PBEsol on r2SCAN+rVV10 geometries run on polar Pca2_1 Hf₀.₅Zr₀.₅O₂(111) slab between the (0001) faces of two ruthenium electrodes shorted together, 6 cation planes thick, ordered alloy, hcp Ru strained to fit the film, abrupt single-domain model, polarization counted from cubic fluorite, polarized from bottom to top, with one added H atom just above cation plane 1 from the bottom (by its place in the cubic fluorite), one per 45 Å², neutral cell (remark: not checked against measurements) finished: formation energy of the added H (relative to H2 at 0 K, uncorrected) = 0.39 eV